DFT results

r2SCAN+rVV10 on r2SCAN geometries predicts that Rh_i in amorphous AlN (q = -1 e, Fermi level in mid-gap, arithmetic mean over the global-minimum sites of the cells) (remark: not checked against measurements; a learned potential made the glass) has a solution energy (against bulk Rh) of 1.56 eV and a solution energy (against a free Rh atom) of -4.23 eV.

PBEsol on r2SCAN geometries gives niobium on the nickel site in trinickel silicide (Ni3Si) (Pm-3m, no. 221) (element-rich limits at μ_i = μ_i(pure element) or where a vacancy formation energy reaches zero, other compounds neglected) (remark: not checked against measurements) a solution energy (Ni-rich, Nb from bulk Nb) of 1.28 eV and a solution energy (Si-rich, Nb from bulk Nb) of 0.58 eV.

r2SCAN+rVV10 on rescaled r2SCAN geometries gives F at a vacancy trap site in vanadium (V) (Im-3m, no. 229) (vacancy creation plus F insertion from a F2 gas reservoir, F–V coordination number 5) (remark: not checked against measurements; run without spin, though r2SCAN would give the crystal moments) a solution energy (without zero-point energy) of -1.21 eV and a solution energy (with zero-point energy from r2SCAN) of -1.18 eV.

RPBE on r2SCAN geometries predicts that rhodium on the aluminum site in IrAl (Pm-3m, no. 221) (remark: not checked against measurements; may not be converged with the cell's size) has a solution energy (against bulk Rh and bulk Al) of 2.48 eV.

RPBE on r2SCAN geometries predicts that tantalum on the aluminum site in purple gold (AuAl2) (Fm-3m, no. 225) (element-rich limits at μ_i = μ_i(pure element) or where a vacancy formation energy reaches zero, other compounds neglected) (remark: not checked against measurements) has a solution energy (Au-rich, Ta from bulk Ta) of 1.30 eV and a solution energy (Al-rich, Ta from bulk Ta) of 1.93 eV.

DFT-r2SCAN predicts that Ag on Ir's site in IrO2 (P42/mnm) (rich limits set by the pure elements or spontaneous vacancies, ignoring other compounds) (remark: not checked against measurements) has a solution energy (Ir-rich, Ag from bulk Ag) of 3.12 eV and a solution energy (O-rich, Ag from bulk Ag) of 0.26 eV.

RPBE on r2SCAN geometries predicts that cadmium at an interstitial site in palladium silicide (Pd2Si) (P-62m, no. 189) (remark: not checked against measurements) has a solution energy (against bulk Cd) of 0.66 eV.

r2SCAN+rVV10 on rescaled r2SCAN geometries gives I at a vacancy trap on the N sublattice of dititanium nitride (Ti2N) (P4_2/mnm, no. 136) (I surrounded by 8 Ti and 3 N, Ti shifted off lattice sites, counting vacancy formation, I delivered from HI with H2 evolved, removed N relative to pure N) (remark: not checked against measurements) a solution energy (without zero-point energy) of 10.12 eV and a solution energy (with zero-point energy from r2SCAN) of 10.15 eV.

RPBE on r2SCAN geometries gives Ti on Si's site in Mo3Si (Pm-3n) (remark: not checked against measurements) a solution energy (against bulk Ti and bulk Si) of 1.18 eV.

RPBE on r2SCAN geometries gives tungsten on the scandium site in ScAl (Pm-3m, no. 221) (remark: not checked against measurements) a solution energy (against bulk W and bulk Sc) of 2.17 eV.

PBEsol on rescaled r2SCAN geometries gives argon at an interstitial site in titanium disilicide (TiSi2) (Fddd, no. 70) (Ar replaces Si and the displaced Si goes off-lattice (lowest-energy site), 5 Ti/10 Si neighbours, vs. Ar gas) (remark: not checked against measurements; the small cell strains the interstitial, raising its energy) a solution energy (without zero-point energy) of 8.56 eV and a solution energy (with zero-point energy from r2SCAN) of 8.60 eV.

PBEsol on r2SCAN geometries predicts that Au on Ta's site in Ta4N3 (I4/mmm) (vacancy-ordered rock-salt structure, the lowest of the inequivalent sites) (remark: not checked against measurements) has a solution energy (against bulk Au and bulk Ta) of 3.48 eV.

optB86b-vdW on r2SCAN geometries gives gallium at an interstitial site in ruthenium monosilicide (RuSi) (Pm-3m, no. 221) (remark: not checked against measurements; it pushes an atom of Si off its site) a solution energy (against bulk Ga) of 6.22 eV.

optB86b-vdW on r2SCAN geometries predicts that gold on the niobium site in diniobium nitride (Nb2N) (P-31m, no. 162) (element-rich limits at μ_i = μ_i(pure element) or where a vacancy formation energy reaches zero, other compounds neglected) (remark: not checked against measurements) has a solution energy (Nb-rich, Au from bulk Au) of 3.19 eV and a solution energy (N-rich, Au from bulk Au) of 1.62 eV.

r2SCAN+rVV10 gives one He atom in vitreous La2Si2O7 (lowest-energy solute site in one amorphous cell, centred 2.96 Å from the nearest atom of the solute-free host, minimum solute–host separation r(He–La) = 2.96 Å) (remark: not checked against measurements; a learned potential made the glass) a solution energy (from the free gas, negative if bound) of -0.05 eV and a zero-point correction to the solution energy of 0.02 eV.

RPBE on r2SCAN geometries gives a substitutional bismuth impurity in tungsten (W) (Im-3m, no. 229) (remark: not checked against measurements) a solution energy (against bulk Bi) of 3.88 eV.

r2SCAN+rVV10 on rescaled r2SCAN geometries gives I trapped at a vacancy of Rh in RhSi (Pnma) (I next to 5 Rh and 5 Si, one Si atom moved from its own site to a site of Rh, including the vacancy's formation, I taken from I2 gas, removed Rh referred to the pure element) (remark: not checked against measurements) a solution energy (without zero-point energy) of 6.00 eV and a solution energy (with zero-point energy from r2SCAN) of 6.02 eV.

r2SCAN+rVV10 predicts that one NO molecule in bond-switch-generated a-SiO2 of normal density (lowest-energy solute site in one amorphous cell, centred 3 Å from the nearest atom of the solute-free host, minimum solute–host separation r(N–O) = 2.77 Å) (remark: not checked against measurements; the glass is a bond-switching model; the search can miss sites where the gas takes an electron or reacts) has a solution energy (from the free gas, negative if bound) of -0.38 eV and a zero-point correction to the solution energy of 0.03 eV.

PBEsol on r2SCAN geometries gives an excess Sn atom dissolved in OSG (SiCOH) with 1 methyl : 3 Si (q = +2 e, Fermi level in mid-gap, arithmetic mean over the global-minimum sites of the cells) (remark: not checked against measurements; the glass is a bond-switching model) a solution energy (against bulk Sn) of 3.41 eV and a solution energy (against a free Sn atom) of -0.16 eV.

PBEsol on r2SCAN geometries gives antimony on the titanium site in Ti2AlC (P6_3/mmc, no. 194) (remark: not checked against measurements) a solution energy (against bulk Sb and bulk Ti) of 4.01 eV.

DFT-r2SCAN gives zinc on the molybdenum site in molybdenum phosphide (MoP) (P-6m2, no. 187) (element-rich limits at μ_i = μ_i(pure element) or where a vacancy formation energy reaches zero, other compounds neglected) (remark: not checked against measurements) a solution energy (Mo-rich, Zn from bulk Zn) of 2.84 eV and a solution energy (P-rich, Zn from bulk Zn) of 1.43 eV.

r2SCAN+rVV10 on r2SCAN geometries predicts that Ru_i in amorphous Y2O3 (q = -1 e, Fermi level in mid-gap, arithmetic mean over the global-minimum sites of the cells) (remark: not checked against measurements; a learned potential made the glass; charge or spin leaves the guest in some cells; the glass settled further in some cells) has a solution energy (against bulk Ru) of 4.62 eV and a solution energy (against a free Ru atom) of -2.05 eV.

PBEsol on r2SCAN geometries predicts that calcium on the titanium site in titanium silicocarbide (Ti3SiC2) (P6_3/mmc, no. 194) (most stable of the symmetry-inequivalent sites) (remark: not checked against measurements) has a solution energy (against bulk Ca and bulk Ti) of 3.23 eV.

DFT-r2SCAN gives amorphous BN (sp²-bonded) containing one interstitial Ag atom (q = -1 e, Fermi level in mid-gap, arithmetic mean over the global-minimum sites of the cells) (remark: not checked against measurements; the glass is a bond-switching model; the guest binds to a flaw of the glass in some cells; the glass settled further in some cells; charge or spin leaves the guest in some cells) a solution energy (against bulk Ag) of 2.14 eV and a solution energy (against a free Ag atom) of -0.73 eV.